DFT results

* SiH3Cl* on Si/Ti-terminated Ti5Si3(0001): rev-vdW-DF2 (remark: the program warned about an electronic state) shortest Si–Ti bond length between adsorbate and surface 2.53 Å, shortest H–Ti bond length between adsorbate and surface 1.84 Å, shortest Cl–Ti bond length between adsorbate and surface 2.42 Å, largest Si-H bond length inside the adsorbate 1.66 Å, d(Si–Cl) in the adsorbate 2.37 Å
* SiCl2F adsorbed on Si-terminated C54-TiSi2(111): rev-vdW-DF2 shortest Si–Ti bond length between adsorbate and surface 2.61 Å, minimum Si-Si bond length between adsorbate and surface 2.93 Å, d(F–Si) in the adsorbate 1.62 Å, largest Si-Cl bond length inside the adsorbate 2.13 Å
* SiBrI2 adsorbed on Si-terminated TiSi(210) (axes b < c < a): rev-vdW-DF2 (remark: some starts fell apart, so it may be short-lived) shortest Si–Ti bond length between adsorbate and surface 2.50 Å, shortest I–Ti bond length between adsorbate and surface 2.85 Å, d(Br–Si) in the adsorbate 2.29 Å, largest Si-I bond length inside the adsorbate 2.73 Å
* SiH2Cl2 adsorbed on bare TiN(111), ending in Ti, coverage 1.08 per nm², intact: r2SCAN+rVV10 (remark: the slab's magnetism is unchecked; the slab's magnetism is probably much exaggerated; at best metastable, as a reacted form is lower in r2SCAN+rVV10) shortest bond from adsorbate Si to surface Ti 2.47 Å, shortest bond from adsorbate Cl to surface Ti 2.45 Å, shortest bond from adsorbate H to surface Ti 1.84 Å, largest-magnitude change in Si-Cl bond length on adsorption (signed) 0.311 Å, largest-magnitude change in Si-H bond length on adsorption (signed) 0.220 Å